Calculations on YFeCd5 (P4/mmm) with HSE12 (remark: not the ground state; doubtful: the run may have ended in a false, metastable or unconverged electronic or spin state) yield an electronic DOS in a window of about ±0.4 eV centered on the Fermi energy of 0.446 states/eV per atom and a largest local magnetic moment (spin contribution) of 3.467 μ_B.
With WC, we obtain for YPt2NiGa4 (R-3m) an electronic DOS in a window of about ±0.2 eV centered on the Fermi energy of 0.426 states/eV per atom.
Calculations on the lutetium nickel silicide LuNiSi (I4<sub>1</sub>md, No. 109) with hybrid DFT (HSE06) yield a lowest zone-centre optic mode frequency (negative when imaginary) of 79.25 1/cm.
Calculations on C<sub>20</sub>H<sub>8</sub>O<sub>2</sub> (P2<sub>1</sub>/c, No. 14) with HSE06+D3 yield a density of 1.576 g/cm³, a mean nearest-neighbour distance of 1.217 Å, a cell parameter a of 8.695 Å, a lattice constant b of 4.513 Å, a unit-cell parameter c of 16.25 Å and a lattice angle β of the conventional cell of 112.1 deg.
With DFT (r2SCAN), we obtain for the iron palladium sulfide FePdS<sub>2</sub> (P-6m2, No. 187) a mean atomic volume of 16.0 Å3/atom.
Calculations on the zirconium titanium palladium silicide ZrTiPd<sub>2</sub>Si<sub>2</sub> (P-4m2, No. 115) with N12 (remark: doubtful) yield an electron effective mass m* of 0.74 m_e.
Calculations on In<sub>3</sub>TeS<sub>2</sub> (P-3m1, No. 164) with rev-vdW-DF2 yield an electronic DOS in a window of about ±0.4 eV centered on the Fermi energy of 0.280 states/eV per atom.
Calculations on the barium calcium niobium oxide Ba<sub>3</sub>Ca<sub>2</sub>Nb<sub>4</sub>O<sub>15</sub> (P3m1, No. 156) (keeping the Ba<sub>3</sub>Sr<sub>2</sub>Nb<sub>4</sub>O<sub>15</sub> lattice) with DD-PBE0 yield a computed minimum direct band gap of 4.420 eV.
Calculations on VPt3 (Pm-3m) with vdW-DF-C09 yield a C<sub>12</sub> of 231.4 GPa, a C<sub>44</sub> of 165.4 GPa, a largest local magnetic moment (spin contribution) of 1.383 μ_B, a polycrystalline Poisson's ratio ν (Hill average) of 0.309, a polycrystalline P-wave velocity of 4.998 km s⁻¹ and an isotropic aggregate V<sub>S</sub> of 2.625 km s⁻¹. In experiments on VPt3 (phase not stated), the ordered moment is 1 μB (for V, 1.7 K, atomically ordered).
With rSCAN, we obtain for Cu<sub>6</sub>SiGe (Pmm2, No. 25) (uniaxial [100] strain of -2%) a computed electronic band gap of 0.00 eV.
Calculations on Ga<sub>4</sub>InP<sub>4</sub>Sb (Cm, No. 8) with DFT (r2SCAN) yield a density of 4.651 g/cm³, a mean nearest-neighbour distance of 2.401 Å, a cell parameter a of 13.32 Å, a lattice constant b of 4.009 Å, a unit-cell parameter c of 9.837 Å and a lattice angle β of the conventional cell of 119.6 deg.
Calculations on intermetallic EuAg<sub>2</sub>Cu<sub>9</sub> (P6<sub>3</sub>/mmc, No. 194) with PBE+U yield a mean atomic volume of 14.9 Å3/atom.
With hybrid DFT (HSE06), we obtain for Ni<sub>2</sub>Sr<sub>2</sub>GeSi (P4mm, No. 99) a computed electronic band gap of 0.00 eV.
With DSH, we obtain for the magnesium cadmium sulfide MgCdS<sub>2</sub> (Amm2, No. 38) a computed minimum direct band gap of 3.600 eV.
Calculations on intermetallic CoPt<sub>3</sub> (Pm-3m, No. 221) with DFT-PBEsol yield a B<sub>0</sub> of 266 GPa.
Calculations on Sr2IrRhZn4 (Amm2) with PET-OMAD-S (machine-learned potential) yield a lowest zone-centre optic mode frequency (negative when imaginary) of 59.94 1/cm.
Calculations on the barium lithium selenide BaLi<sub>4</sub>Se<sub>3</sub> (Cmcm, No. 63) with DFT (r2SCAN) yield a mean atomic volume of 21.8 Å3/atom.
Calculations on MoTaSi<sub>3</sub>C<sub>5</sub> (R3m, No. 160) with DFT-PBEsol yield a density of 6.056 g/cm³, a mean nearest-neighbour distance of 1.926 Å, a cell parameter a of 3.134 Å, a unit-cell parameter c of 40.74 Å and an average Ta-site bond length (4 nearest neighbors) of 2.067 Å.
Calculations on In2AlSbAs2 (P-3m1) with revTPSS (remark: doubtful: it includes the strain energy of another functional's geometry) yield a formation energy of -0.08 eV atom⁻¹.
Calculations on the cesium manganese oxide Cs<sub>3</sub>MnO<sub>4</sub> (I-42m, No. 121) with r2SCAN0 yield a net magnetic moment μ of 0.25 μB per atom.
With AM05, we obtain for the chromium vanadium molybdenum oxide CrV<sub>2</sub>MoO<sub>6</sub> (R3, No. 146) an electronic DOS in a window of about ±0.2 eV centered on the Fermi energy of 0.619 states/eV per atom, a DOS spin polarization near E<sub>F</sub> of -15.50 % and a largest local magnetic moment (spin contribution) of 2.043 μ_B.
Calculations on Ga<sub>3</sub>In<sub>4</sub>P<sub>3</sub>As<sub>4</sub> (R3m, No. 160) (at 6 GPa) with hybrid DFT (HSE06) yield a dilatation ΔV/V of -7.439 %.
Calculations on InGaMgO4 (R3m) (+1.6% biaxial strain in the (0001) plane, other dimensions held) with DFT (LDA) (remark: doubtful) yield a harmonic mean of the directional hole effective masses of 2.907 m_e.
With BEEF-vdW, we obtain for Sc<sub>4</sub>N<sub>2</sub>Se<sub>3</sub> (C2/m, No. 12) a formation energy of -1.73 eV atom⁻¹.